First-principles data

Compound, Symmetry, System, Theory, Remark, Result, observed
YS2, C2/m, -, WC, -, hole mass (harmonic mean over directions) 1.106 m_e, -
C4H10N2O2, Pnma, "+1.6% biaxial strain in (100), no Poisson relaxation", PBEsol+D3, -, hole mass (harmonic mean over directions) 3.362 m_e, -
Ca1 Cl6 K1 Sb1, P312, -, r²SCAN, doubtful: two programs disagree under PBEsol, hole mass (harmonic mean over directions) 5.030 m_e, -
As2 Cs2 Pt1, Cmcm, -, r²SCAN, doubtful, hole mass (harmonic mean over directions) 1.078 m_e, -
Li2 Nb6 O30 Ti7, P3, -1.5% strain applied along the [1-100] axis, r²SCAN, doubtful: the cell isn't fully relaxed, "hole mass (harmonic mean over directions) 3.446 m_e; energy relative to the unstrained cell 1.289 meV/atom; uniaxial stress, positive in tension -2.454 GPa", -
NaBaLaBr6, P3, -0.5% biaxial strain in the (0001) plane, PBEsol, doubtful, hole mass (harmonic mean over directions) 0.809 m_e, -
AgGaS2, R-3m, -, optB88-vdW, -, hole mass (harmonic mean over directions) 0.604 m_e, -
S6 Sn2 Zr1, P-31m, -, vdW-DF2, doubtful: the gap is so narrow that the bands may be inverted, hole mass (harmonic mean over directions) 0.504 m_e, -
arsenic monoselenide, P21/c, +2% strain applied along the [010] axis, rev-vdW-DF2, -, "hole mass (harmonic mean over directions) 0.779 m_e; energy relative to the unstrained cell 0.552 meV/atom; uniaxial stress, positive in tension 0.344 GPa", -
Mg2 O3 V1, Immm, +1% strain applied along the [010] axis, r²SCAN, -, "hole mass (harmonic mean over directions) 3.232 m_e; largest spin moment on one atom 2.523 μB; energy relative to the unstrained cell 0.836 meV/atom; uniaxial stress, positive in tension 3.114 GPa", -
Na2PtS2, Immm, +0.8% uniaxial strain along [010], r²SCAN, -, "hole mass (harmonic mean over directions) 1.141 m_e; energy relative to the unstrained cell 0.268 meV/atom; uniaxial stress, positive in tension 0.625 GPa", -
C4H9NO2Se, P-1, "under uniaxial strain of +1% in the [010] direction, other dimensions fixed", rVV10, doubtful, hole mass (harmonic mean over directions) 2.453 m_e, -
GaAl4BP6, Cm, -, optB88-vdW, -, hole mass (harmonic mean over directions) 0.389 m_e, -
F6 Li1 Rb1 Ti1, P312, -, HSE06, doubtful, hole mass (harmonic mean over directions) 6.361 m_e, -
Au1 La1 O2, Pnnm, ε_biax = +1% in the (010) plane, PBEsol, doubtful, hole mass (harmonic mean over directions) 0.984 m_e, -
Ca1 O8 V3, P21/m, -, PBEsol, doubtful: the gap is so narrow that the bands may be inverted, hole mass (harmonic mean over directions) 1.350 m_e, -
PbSe, R3m, -, PBEsol, -, hole mass (harmonic mean over directions) 0.701 m_e; elastic constant C11 52.09 GPa; elastic constant C12 54.55 GPa; elastic constant C13 4.10 GPa; elastic constant C33 44.73 GPa, PbSe (Fm-3m): hole mass = 0.34 m_e (300 K)
Ge5 N8 Sn1, F-43m, constrained to the SnSi5N8 lattice, GLLB-SC, -, hole mass (harmonic mean over directions) 1.069 m_e, -
Na2HgMnCl6, R3, -, r²SCAN, doubtful, hole mass (harmonic mean over directions) 1.214 m_e, -
C18H10Cl2O2S2, P-1, -, vdW-DF-cx, doubtful, hole mass (harmonic mean over directions) 7.321 m_e, -
Hf2 S6 Se4 Sn3, P3m1, at a pressure of 3 GPa, r2SCAN+D3(BJ), -, hole mass (harmonic mean over directions) 0.585 m_e, -
oxammite (C2H10N2O5), -, at a pressure of 4 GPa, LDA, doubtful, hole mass (harmonic mean over directions) 4.089 m_e, -
monoclinic ZrO2, P21/c, +1.5% shear strain between [010] and [100], LAK, doubtful, hole mass (harmonic mean over directions) 2.575 m_e, -
Mg8 O16 Si3 Ti1, Pm, -, PBEsol, -, hole mass (harmonic mean over directions) 2.094 m_e; median energy of the optical transitions 10.73 eV, -